DFT results

## TiS in P63mc
BLYP results
remark: doubtful
mean density of states in a window of roughly ±0.2 eV centred on E<sub>F</sub>: 0.580 states/eV per atom

## 4H-zinc monosulfide, +0.5% biaxial strain parallel to (0001)
GGA-PBE results
directionally averaged hole effective mass (harmonic mean): 0.411 mₑ
ΔE vs. the undeformed cell: 0.369 meV per atom
mean in-plane stress σ<sub>∥</sub> (positive = tensile): 0.572 GPa
expt.: unstrained ZnS (phase not stated): hole mass = 0.59 m_e

## AlPtW<sub>6</sub> in Pm-3, ε<sub>biax</sub> = +1.5% in the (001) plane, all other strains zero
LDA+SOC results
mean density of states in a window of roughly ±0.2 eV centred on E<sub>F</sub>: 0.548 states/eV per atom

## MoSeTe in P-6m2
PBE+D3(BJ) results
remark: without LO-TO splitting
highest optical phonon frequency at Γ: 336 cm-1